With GGA-PBEsol, we obtain for Tl2O in R-3m, no. 166 an E_form of -0.56 eV per atom. Experiment gives it a formation enthalpy of -0.618 eV/atom (298 K). Calculations on scheelite-type NaIO4 with r²SCAN0 yield an E_form of -0.61 eV per atom. Experiment gives NaIO4 (I41/a) a formation enthalpy of -429.3 kJ/mol (298.15 K). With revTPSS, we obtain for Ba3InS4Cl in I4/mcm, no. 140 an E_form of -1.90 eV per atom. With vdW-DF3-opt2, we obtain for hexagonal Mn5Si3 an E_form of -0.35 eV per atom. Measurements on it find a formation enthalpy of -200.9 kJ/mol, or -0.2603 eV/atom (298 K). With GGA-PBEsol, we obtain for HfRh3 in Pm-3m, no. 221 an E_form of -0.73 eV per atom. Calculations on cubic Laves phase YbAl2 with r2SCAN meta-GGA yield an E_form of -0.49 eV per atom. Calculations on β-PdH with PBE0 yield an E_form of -0.14 eV per atom. Calculations on AgBiP2Se6 in R-3, no. 148 with rVV10 yield an E_form of -0.15 eV per atom. Calculations on rock salt SrO with r²SCAN+rVV10 yield an E_form of -3.04 eV per atom. Measurements on SrO (Fm-3m) find a formation enthalpy of -590.4 kJ/mol (298 K). With DFT-LDA, we obtain for RbTbSe2 in R-3m, no. 166 an E_form of -1.77 eV per atom. With rev-vdW-DF2, we obtain for rock salt ZrC an E_form of -0.96 eV per atom. In experiments on ZrC (Fm-3m), the formation enthalpy is -48.5 kcal/mol (298 K). With BEEF-vdW, with its ensemble's spread, we obtain for B27 TiSi an E_form of -0.75 eV per atom. As measured, TiSi (Pnma) has a formation enthalpy of -39.2 kcal/mol, or -0.85 eV/atom (orthorhombic). With r²SCAN+D4, we obtain for K4Si23 in Pm-3n an E_form of -0.03 eV per atom. Calculations on L21 Ru2MnGa with PBE0 yield an E_form of -0.34 eV per atom. Calculations on orthorhombic ZnSiN2 in Pna21 with revTPSS yield an E_form of -0.80 eV per atom. Calculations on Cs2SnI6 in Fm-3m, no. 225 with B3LYP yield an E_form of -1.01 eV per atom.